Calculated properties

We ran GGA-PBE on GaAlSc<sub>3</sub>N<sub>5</sub> (space group Imm2) and found that its average nearest-neighbor distance around Ga (CN = 6) is 2.167 Å. When Sc2In2AlGaN6 (space group Pm) is calculated with GGA-PBE, the average nearest-neighbor distance around Ga (CN = 6) is 2.192 Å and the average nearest-neighbor distance around Al (CN = 6) is 2.148 Å. When InSc<sub>3</sub>Ga<sub>2</sub>N<sub>6</sub> (space group Cm) is calculated with GGA-PBEsol, the average nearest-neighbor distance around Ga (CN = 6) is 2.184 Å. We ran GGA-PBEsol on AlGa<sub>3</sub>InY<sub>3</sub>N<sub>8</sub> (space group C222) and found that its average nearest-neighbor distance around Ga (CN = 6) is 2.226 Å.